At the r²SCAN level, the (10-10) surface of La3AgSnS7 (space group P63) (ending in S over S and La) shows a Δz of surface S (positive away from the slab center) of -0.05 Å.

According to r²SCAN, a (110)-oriented surface of ZnP2 (space group #33) (top layer Zn, then ZnP2, from the bulk band edges) has an ionization potential (IP) of 5.17 eV.

According to r2SCAN+rVV10 with HSE06 band edges, a Cl self-interstitial (Cl_i) in AcCl3 (space group #176) (remark: further charges may be stable) has a trap level E_t − E_v (0/+) of 1.88 eV, a trap depth E_c − E_t (0/+) of 4.49 eV, a trap level E_t − E_v (-/0) of 3.17 eV and a trap depth E_c − E_t (-/0) of 3.20 eV.

According to r²SCAN, the (101) surface of NdAu2Ge2 (space group I4/mmm) (ending in Nd over Au) has a work function of 2.45 eV.